We ran DFT-PBE on Ba4PbSn5O15 (P4/mmm) and found that its directional harmonic mean hole mass ⟨1/mh*⟩⁻¹ is 1.821 m_0.
When InGa5P6 (P3m1) ([1-100]–[11-20] shear strain: +3.6%) is calculated with DFT-PBEsol, the directional harmonic mean hole mass ⟨1/mh*⟩⁻¹ is 0.309 m_0, the elastic strain energy is 4.101 meV atom⁻¹ and the shearing stress (τ) is 1.739 GPa.
We ran DFT-PBEsol on Mg2SnSiP4 (C2) and found that its directional harmonic mean hole mass ⟨1/mh*⟩⁻¹ is 0.328 m_0.
We ran PBE+D3(BJ) on MgCd2SnO4 (Amm2) (under uniaxial strain of -1% in the [010] direction) and found that its directional harmonic mean hole mass ⟨1/mh*⟩⁻¹ is 0.618 m_0, its elastic strain energy is 0.562 meV atom⁻¹ and its σ (uniaxial, tension positive) is -0.610 GPa.
When Sc3InN4 (P21/m) (+0.75% uniaxial strain along [100]) is calculated with SCAN, the directional harmonic mean hole mass ⟨1/mh*⟩⁻¹ is 0.559 m_0.
We ran DFT-PBE on 4H-silicon carbide (P63mc) (ε_biax = -1.5% in the (0001) plane) and found that its directional harmonic mean hole mass ⟨1/mh*⟩⁻¹ is 0.726 m_0, its elastic strain energy is 8.948 meV atom⁻¹ and its mean in-plane stress σ∥ (positive = tensile) is -9.288 GPa. Experimentally, unstrained SiC (4H, P63mc) has a hole mass of 1 m_e (300 K).
We ran DFT (LDA) on antifluorite sodium selenide (Fm-3m) (ε_biax = +2% in the (110) plane) (remark: doubtful) and found that its directional harmonic mean hole mass ⟨1/mh*⟩⁻¹ is 0.677 m_0.
When Al3P2As (P3m1) is calculated with SCAN, the directional harmonic mean hole mass ⟨1/mh*⟩⁻¹ is 0.331 m_0.
We ran DFT-PBE on Cu2AlGaO4 (P-3m1) (-2.4% (10-10) biaxial strain, out-of-plane dimension fixed) (remark: doubtful) and found that its directional harmonic mean hole mass ⟨1/mh*⟩⁻¹ is 3.342 m_0.
We ran AM05 on Lu2Si3N4O3 (P-421m) and found that its directional harmonic mean hole mass ⟨1/mh*⟩⁻¹ is 1.605 m_0.
When ZnSn5O6 (P4mm) is calculated with AM05, the directional harmonic mean hole mass ⟨1/mh*⟩⁻¹ is 1.315 m_0.
When zincblende gallium nitride is calculated with DFT-r2SCAN, the directional harmonic mean hole mass ⟨1/mh*⟩⁻¹ is 0.380 m_0. In the lab, GaN (wurtzite, P63mc) shows a hole mass of 0.8 m_e.
We ran DFT-PBEsol on Cd3HgS2Se2 (Pmm2) (remark: doubtful: the gap is so narrow that the bands may be inverted) and found that its directional harmonic mean hole mass ⟨1/mh*⟩⁻¹ is 0.109 m_0.
When ordered K0.25Li1.75O (P-43m) is calculated with rSCAN, the directional harmonic mean hole mass ⟨1/mh*⟩⁻¹ is 3.297 m_0.
When CsKSn2Cl6 (P4/mmm) (in the unit cell of CsRbSn2Cl6) is calculated with DFT-PBEsol, the directional harmonic mean hole mass ⟨1/mh*⟩⁻¹ is 0.061 m_0.
When Sb2Se3 (Pnma) is calculated with PBEsol+D3(BJ), the directional harmonic mean hole mass ⟨1/mh*⟩⁻¹ is 0.402 m_0.
We ran DFT-PBE on Ba2ScNbO6 (Pmm2) (+2.4% (010) biaxial strain, out-of-plane dimension fixed) and found that its directional harmonic mean hole mass ⟨1/mh*⟩⁻¹ is 1.694 m_0.
When InAlO3 (R3c) (under uniaxial strain of +0.75% in the [1-100] direction) is calculated with DFT-PBEsol, the directional harmonic mean hole mass ⟨1/mh*⟩⁻¹ is 2.820 m_0, the elastic strain energy is 0.473 meV atom⁻¹ and the σ (uniaxial, tension positive) is 2.167 GPa.
When Sc2AlN3 (Immm) (in the unit cell of Sc2GaN3) is calculated with LAK, the directional harmonic mean hole mass ⟨1/mh*⟩⁻¹ is 0.429 m_0.
We ran DFT-r2SCAN on ZrP2S6 (Fdd2) and found that its directional harmonic mean hole mass ⟨1/mh*⟩⁻¹ is 1.594 m_0.
We ran DFT-PBE on AgCuBr2 (R3m) (under uniaxial strain of +2.25% in the [0001] direction) and found that its directional harmonic mean hole mass ⟨1/mh*⟩⁻¹ is 0.515 m_0, its elastic strain energy is 1.461 meV atom⁻¹ and its σ (uniaxial, tension positive) is 0.809 GPa.
We ran PBE+D3(BJ) on ordered In0.75Ga0.25S (P3m1) and found that its directional harmonic mean hole mass ⟨1/mh*⟩⁻¹ is 0.287 m_0.
When Sr2HfSnO6 (I4/m) is calculated with DFT (LDA) (remark: doubtful), the directional harmonic mean hole mass ⟨1/mh*⟩⁻¹ is 1.928 m_0.
We ran DFT-PBEsol on SnGe6SeTe6 (Cm) (+4.5% strain along [100], no Poisson relaxation) and found that its directional harmonic mean hole mass ⟨1/mh*⟩⁻¹ is 0.230 m_0.
We ran revTPSS on ordered In0.5Al0.5N (R3m) (under uniaxial strain of +0.8% in the [0001] direction) (remark: doubtful: the gap is so narrow that the bands may be inverted) and found that its directional harmonic mean hole mass ⟨1/mh*⟩⁻¹ is 0.206 m_0.
We ran DFT (LDA) on ReO3-type aluminum fluoride (+2% (001) biaxial strain, out-of-plane dimension fixed) (remark: doubtful) and found that its directional harmonic mean hole mass ⟨1/mh*⟩⁻¹ is 2.254 m_0.
We ran DFT-PBEsol on LaLuSc2O6 (R32) (in the unit cell of LaLuIn2O6) and found that its directional harmonic mean hole mass ⟨1/mh*⟩⁻¹ is 0.813 m_0.
We ran DFT-PBE on copper aluminum diselenide (CuAlSe2) (R-3m) (remark: doubtful) and found that its directional harmonic mean hole mass ⟨1/mh*⟩⁻¹ is 0.597 m_0.
We ran DFT-r2SCAN on Mg2CdSn5O8 (Pm) (remark: doubtful: the gap is so narrow that the bands may be inverted) and found that its directional harmonic mean hole mass ⟨1/mh*⟩⁻¹ is 1.571 m_0.
When ordered In0.25Al0.75P (P3m1) (ε_biax = +3% in the (11-20) plane) is calculated with DFT-PBEsol, the directional harmonic mean hole mass ⟨1/mh*⟩⁻¹ is 0.320 m_0.
When ScIn2YN4 (C2/m) is calculated with DFT (LDA) (remark: doubtful), the directional harmonic mean hole mass ⟨1/mh*⟩⁻¹ is 0.407 m_0.
We ran DFT-PBE on ordered Zr0.75Ti0.25O2 (I-42m) (+1.5% (001) biaxial strain, out-of-plane dimension fixed) (remark: doubtful) and found that its directional harmonic mean hole mass ⟨1/mh*⟩⁻¹ is 1.779 m_0.